Calculations on KRb3H4Po4 (Imm2) with r2SCAN meta-GGA yield an atomic volume of 33.3 Å³/atom.

With WC, we obtain for Ta2VC3 (P4/nmm) a calculated band gap of 0.00 eV.

Calculations on NbIrCo4 (F-43m) with PBEsol+SOC yield a calculated band gap of 0.00 eV.

With DFT-LDA, we obtain for rhombohedral Sb2Se2Te (R-3m, rhombohedral) (remark: without LO-TO splitting) a highest phonon wavenumber at q = 0 (without LO–TO splitting) of 191 cm-1.

With GGA-PBEsol, we obtain for B1 aluminium nitride (-0.5% biaxial strain in the (111) plane) a strain energy per atom of 0.977 meV per atom and a direction-averaged in-plane stress σip (positive for tension) of -3.689 GPa.

With M06-HF, we obtain for triclinic ordered SnS1.5Se0.5 (P-1, triclinic) a calculated band gap of 6.01 eV.

With PET-OMat-S (machine-learned potential), we obtain for In2Sc2AlN5 (R3m) a lowest ω_opt(Γ) (< 0 if imaginary) of 87.61 cm-1.

Calculations on rhombohedral ordered CaSe0.5Te0.5 (R3m, rhombohedral) with HSE06 hybrid DFT yield a calculated band gap of 3.37 eV.

With N12, we obtain for Hf2SnS4Se2 (Cm) (remark: doubtful: it includes the strain energy of another functional's geometry) a formation energy from the elements of -0.99 eV per atom.

Calculations on tetragonal Ca2VO4 (I4/mmm, tetragonal) with r2SCAN+rVV10 yield a N(E) within ~0.2 eV of EF of 0.268 states/eV per atom, a spin polarization near EF of 91.88 % and a largest local spin magnetic moment μ_spin of 0.806 μB.

Calculations on tetragonal ordered RbCl0.5Br0.5 (P4/mmm, tetragonal) with DFT-LDA yield a calculated band gap of 4.39 eV.

Calculations on monoclinic KNa3SiCN4 (Cm, monoclinic) with r2SCAN meta-GGA yield an average distance from K to its 5 nearest neighbors of 2.704 angstrom and an average distance from Na to its 5 nearest neighbors of 2.631 angstrom.

Calculations on orthorhombic PtAu5 (Cmmm, orthorhombic) (-3.6% biaxial strain in the (100) plane, other dimensions held) with SevenNet-l3i5 (machine-learned potential) (remark: without LO-TO splitting) yield a highest phonon wavenumber at q = 0 (without LO–TO splitting) of 162 cm-1.

Calculations on monoclinic LiHClBr (Cm, monoclinic) with GGA-PBEsol yield an average high-frequency dielectric constant of 2.736 and a mean long-wavelength refractive index of 1.654.

Calculations on trigonal Hf2CN4 (P-3m1, trigonal) (+2% uniaxial strain along [0001]) with GGA-PBEsol yield an atomic volume of 12.3 Å³/atom.

Calculations on Sr2CaO3 (P-3m1) (+1% biaxial strain in the (0001) plane) with r2SCAN meta-GGA yield a strain energy per atom of 1.780 meV per atom and a direction-averaged in-plane stress σip (positive for tension) of 1.949 GPa.

Calculations on tetragonal PtAl4Si (P4/mmm, tetragonal) with HSE06 hybrid DFT yield a K0 of 114 GPa.

Calculations on tetragonal LaAgOSe (P4/nmm, tetragonal) (+2% uniaxial strain along [001]) with HSE06 hybrid DFT yield a calculated lowest direct band-gap energy E_dir of 2.145 eV, a strain energy per atom of 1.586 meV per atom and a uniaxial normal stress (compression negative) of 1.282 GPa.

With r2SCAN meta-GGA, we obtain for hexagonal TaPdCu (P-6m2, hexagonal) an atomic volume of 14.6 Å³/atom.

With GGA-PBEsol, we obtain for cubic Zn6In2N (Fm-3m, cubic) a formation energy from the elements of 0.19 eV per atom.

With HSE06 hybrid DFT, we obtain for rhombohedral LaNiAgGa (R3m, rhombohedral) (on the lattice of LaNiCuGa) a calculated band gap of 0.00 eV.

Calculations on hexagonal V4InSiC2 (P-6m2, hexagonal) (on the lattice of V4InGaC2) with r2SCAN meta-GGA yield a ρ(300 K) of 36.6 μΩ-cm.

With r2SCAN meta-GGA, we obtain for tetragonal LuVSe4 (I41/a, tetragonal) an ω_max(Γ) of the simulation cell of 344.1 cm-1.

With PET-MAD-S 1.6 (machine-learned potential), we obtain for trigonal In4NSb3 (P3m1, trigonal) (remark: without LO-TO splitting) a highest phonon wavenumber at q = 0 (without LO–TO splitting) of 520 cm-1.